DFT results

Crystal & Case & Method & Remark & Ga 1s binding energy shift without final-state effects, relative to the Ga average in the defect-free film [eV] & Ga 1s binding energy shift in the initial-state approximation, relative to the same atom without the defect [eV] \\
\hline
a-InGaZnO$_{4}$ & Ga atom (bonded to 4 O; to 5 O without the defect; 2.16 Å from the defect) at an O vacancy holding one H (charge +1; as H on metal; the missing O was bonded to 1 In, 2 Ga and 1 Zn; nearest metals Zn at 2.0 Å, Ga at 2.2 Å, In at 2.3 Å, Zn at 3.3 Å and Ga at 3.4 Å) & r2SCAN & not checked against measurements; a learned potential made the glass; includes a lasting rearrangement of the glass; without the cell's charged background, about 0.2 eV higher per unit of positive charge; with the core hole its sign may differ & 0.52 & 0.20 \\